| formula | space group | case | functional | result |
|---|---|---|---|---|
| SrHfO3 | Imma | -1.5% biaxial strain in the (001) plane | PET-MAD-S 1.6 (machine-learned potential) | total energy per atom referenced to zero strain 5.945 meV per atom; average in-plane stress (tensile positive) -4.748 GPa |
| MnFe₃ | Pmm2 | ε_biax = -1.6% in the (010) plane | PET-OMat-S (machine-learned potential) | total energy per atom referenced to zero strain 10.21 meV per atom; average in-plane stress (tensile positive) -10.06 GPa |
| hexagonal close-packed Li | - | -2% axial strain in the [112̄0] direction | PET-MAD-S 1.6 (machine-learned potential) | total energy per atom referenced to zero strain 0.340 meV per atom; σ_uniaxial (tensile > 0) -0.353 GPa |
| Fe3Co2Ni7 | Pmmm | -3% biaxial strain in the (001) plane, other dimensions held | EAM (force field) | total energy per atom referenced to zero strain 23.16 meV per atom; average in-plane stress (tensile positive) -11.94 GPa |
| Na₂Zn₂CSe | P4mm | -1.2% axial strain in the [001] direction | GGA-PBEsol | total energy per atom referenced to zero strain 0.571 meV per atom; σ_uniaxial (tensile > 0) -0.433 GPa |
| HfGeSi₂O₈ | Imm2 | +2% biaxial strain parallel to (001), zero out-of-plane strain | PET-MAD-S 1.6+D3(BJ) (machine-learned potential) | total energy per atom referenced to zero strain 11.29 meV per atom; average in-plane stress (tensile positive) 9.121 GPa |
| ordered TiSi₀.₅Ge₀.₅ | Pmmm | -3% axial strain in the [001] direction | MACE-MPA-0 (machine-learned potential) | total energy per atom referenced to zero strain 3.091 meV per atom; σ_uniaxial (tensile > 0) -1.973 GPa |
| VMoN₂ | P6̄m2 | ε_biax = -1% in the (0001) plane | PET-OMAD-S (machine-learned potential) | total energy per atom referenced to zero strain 3.682 meV per atom; average in-plane stress (tensile positive) -6.651 GPa |
| SC16 GaAs | - | +3% biaxial strain parallel to (111), zero out-of-plane strain | Tersoff (force field) | total energy per atom referenced to zero strain 13.65 meV per atom; average in-plane stress (tensile positive) 4.236 GPa |
| Ir₇Pt | Cmmm | ε_biax = -2.4% in the (010) plane | PET-OMAD-S (machine-learned potential) | total energy per atom referenced to zero strain 38.58 meV per atom; average in-plane stress (tensile positive) -19.12 GPa |
| Pd5NiGe3 | Amm2 | -2.4% biaxial strain in the (001) plane, other dimensions held | SevenNet-l3i5 (machine-learned potential) | total energy per atom referenced to zero strain 18.80 meV per atom; average in-plane stress (tensile positive) -9.085 GPa |
| ordered CoGe₀.₂₅Si₀.₇₅ | R3 | ε_biax = -3% in the (101̄0) plane | GFN1-xTB (tight binding) | total energy per atom referenced to zero strain 20.17 meV per atom; average in-plane stress (tensile positive) -9.661 GPa |
| Hf₂Au | I4/mmm | -0.75% axial strain in the [100] direction | PET-OMat-S (machine-learned potential) | total energy per atom referenced to zero strain 0.454 meV per atom; σ_uniaxial (tensile > 0) -0.962 GPa |
| YScN2 | P4/mmm | +3.6% shear strain between [001] and [110] | GGA-PBE | total energy per atom referenced to zero strain 7.422 meV per atom; stress in shear 4.981 GPa |
| stannite Cu₂MnSnS₄ | - | ε_biax = +0.75% in the (100) plane | PET-OMat-S (machine-learned potential) | total energy per atom referenced to zero strain 0.448 meV per atom; average in-plane stress (tensile positive) 0.465 GPa |
| La₂NCl₃ | Ibam | ε_biax = -0.5% in the (001) plane | GGA-PBEsol | total energy per atom referenced to zero strain 0.414 meV per atom; average in-plane stress (tensile positive) -0.476 GPa |
| 2H-WSe₂ | - | -4.5% strain along the [0001] axis, no transverse cell relaxation | LDA | total energy per atom referenced to zero strain 9.266 meV per atom; σ_uniaxial (tensile > 0) -3.895 GPa |
| CaCoNiP₂ | I4̄m2 | +2.4% axial strain in the [001] direction | CHGNet 0.3.0 (machine-learned potential) | total energy per atom referenced to zero strain 1.304 meV per atom; σ_uniaxial (tensile > 0) 1.278 GPa |
| GeSiCSn | P3m1 | ε_biax = -1% in the (0001) plane | MACE-MPA-0 (machine-learned potential) | total energy per atom referenced to zero strain 2.231 meV per atom; average in-plane stress (tensile positive) -1.915 GPa |
| CuPt-ordered InGaSb2 | R3m | -0.75% biaxial strain in the (0001) plane | GGA-PBE | total energy per atom referenced to zero strain 1.098 meV per atom; average in-plane stress (tensile positive) -0.671 GPa |
| Mg₂ZnO₃ | P3̄m1 | +1.6% strain along the [11̄00] axis, no transverse cell relaxation | MACE-MPA-0 (machine-learned potential) | total energy per atom referenced to zero strain 2.243 meV per atom; σ_uniaxial (tensile > 0) 4.506 GPa |
| MgZn3O4 | I-42m | -0.75% biaxial strain in the (001) plane | PET-OMAD-S (machine-learned potential) | total energy per atom referenced to zero strain 0.422 meV per atom; average in-plane stress (tensile positive) -0.781 GPa |
| YAgSTe | Pmm2 | ε_biax = +2% in the (001) plane | LDA | total energy per atom referenced to zero strain 5.992 meV per atom; average in-plane stress (tensile positive) 1.990 GPa |
| FeCoNi | Imm2 | +3% uniaxial strain along [010] | MEAM (force field) | total energy per atom referenced to zero strain 3.825 meV per atom; σ_uniaxial (tensile > 0) 3.727 GPa |
| Cs2PbSnI6 | Pmc21 | +1.5% biaxial strain in the (001) plane | LDA | total energy per atom referenced to zero strain 1.279 meV per atom; average in-plane stress (tensile positive) 0.338 GPa |
| ordered Hg₀.₅Zn₀.₅Te | R3m | ε_biax = +2.4% in the (112̄0) plane | GGA-PBE | total energy per atom referenced to zero strain 7.821 meV per atom; average in-plane stress (tensile positive) 1.596 GPa |
| 10H-ZnS | - | -1.5% axial strain in the [112̄0] direction | GGA-PBEsol | total energy per atom referenced to zero strain 1.443 meV per atom; σ_uniaxial (tensile > 0) -1.444 GPa |
| ordered W₀.₂₅Mo₀.₇₅C | Pmm2 | ε_biax = +0.8% in the (001) plane | SevenNet-0 (machine-learned potential) | total energy per atom referenced to zero strain 2.429 meV per atom; average in-plane stress (tensile positive) 4.551 GPa |
| CuFeV₄O₁₂ | P1̄ | +1% strain along the [100] axis, no transverse cell relaxation | CHGNet 0.3.0 (machine-learned potential) | total energy per atom referenced to zero strain 0.180 meV per atom; σ_uniaxial (tensile > 0) 0.459 GPa |
| MgSc2S4 | Fd-3m | -3% biaxial strain in the (001) plane | GGA-PBEsol | total energy per atom referenced to zero strain 9.165 meV per atom; average in-plane stress (tensile positive) -2.325 GPa |
| SrMgS2 | R-3m | +2% uniaxial strain along [11-20] | LAK | total energy per atom referenced to zero strain 1.971 meV per atom; σ_uniaxial (tensile > 0) 1.465 GPa |
| YNbO4 | P21/c | -1.2% uniaxial strain along [001] | PET-OMAD-S (machine-learned potential) | total energy per atom referenced to zero strain 0.773 meV per atom; σ_uniaxial (tensile > 0) -1.587 GPa |